crystal, space group, method, result
Sr2SnO(PO4)2, C2/c, r²SCAN, √⟨u_a²⟩ of P at 298 K 0.070 Å; root mean square displacement (RMSD) of P along the crystallographic b axis at 298 K 0.066 Å; rms thermal displacement of P atoms parallel to c at 298 K 0.072 Å; √⟨u_a²⟩ of O at 298 K 0.098 Å; root mean square displacement (RMSD) of O along the crystallographic b axis at 298 K 0.090 Å; rms thermal displacement of O atoms parallel to c at 298 K 0.098 Å
Fe6Ge5, C2/m, r²SCAN, √⟨u_a²⟩ of Fe at 298 K 0.081 Å; root mean square displacement (RMSD) of Fe along the crystallographic b axis at 298 K 0.076 Å; rms thermal displacement of Fe atoms parallel to c at 298 K 0.082 Å; √⟨u_a²⟩ of Ge at 298 K 0.083 Å; root mean square displacement (RMSD) of Ge along the crystallographic b axis at 298 K 0.076 Å; rms thermal displacement of Ge atoms parallel to c at 298 K 0.082 Å
Ba2SrCaSb2O, Immm, r2SCAN+rVV10, √⟨u_a²⟩ of O at 298 K 0.107 Å; root mean square displacement (RMSD) of O along the crystallographic b axis at 298 K 0.084 Å; rms thermal displacement of O atoms parallel to c at 298 K 0.145 Å
BiScIn2O6 (bismuth scandium indium oxide), R3, r²SCAN, rms thermal displacement of Bi atoms parallel to c at 298 K 0.081 Å; u_rms of Bi perpendicular to c at 298 K 0.077 Å; rms thermal displacement of Sc atoms parallel to c at 298 K 0.078 Å; u_rms of Sc perpendicular to c at 298 K 0.070 Å; rms thermal displacement of In atoms parallel to c at 298 K 0.076 Å; u_rms of In perpendicular to c at 298 K 0.068 Å
Ga2Te5 (gallium telluride), Cmc2_1, r2SCAN+rVV10, √⟨u_a²⟩ of Ga at 298 K 0.121 Å; root mean square displacement (RMSD) of Ga along the crystallographic b axis at 298 K 0.142 Å; rms thermal displacement of Ga atoms parallel to c at 298 K 0.137 Å; √⟨u_a²⟩ of Te at 298 K 0.115 Å; root mean square displacement (RMSD) of Te along the crystallographic b axis at 298 K 0.136 Å; rms thermal displacement of Te atoms parallel to c at 298 K 0.131 Å
KInF4 (potassium indium fluoride), Pnma, r²SCAN, √⟨u_a²⟩ of K at 298 K 0.143 Å; root mean square displacement (RMSD) of K along the crystallographic b axis at 298 K 0.139 Å; rms thermal displacement of K atoms parallel to c at 298 K 0.138 Å; √⟨u_a²⟩ of In at 298 K 0.113 Å; root mean square displacement (RMSD) of In along the crystallographic b axis at 298 K 0.089 Å; rms thermal displacement of In atoms parallel to c at 298 K 0.093 Å
Bi10Mo3O24, C2, r²SCAN, √⟨u_a²⟩ of O at 298 K 0.136 Å; root mean square displacement (RMSD) of O along the crystallographic b axis at 298 K 0.132 Å; rms thermal displacement of O atoms parallel to c at 298 K 0.138 Å
Ba(OH)Br·2H2O, P4/nmm, r2SCAN+rVV10, rms thermal displacement of Ba atoms parallel to c at 298 K 0.127 Å; u_rms of Ba perpendicular to c at 298 K 0.108 Å; rms thermal displacement of O atoms parallel to c at 298 K 0.146 Å; u_rms of O perpendicular to c at 298 K 0.131 Å; rms thermal displacement of H atoms parallel to c at 298 K 0.175 Å; u_rms of H perpendicular to c at 298 K 0.194 Å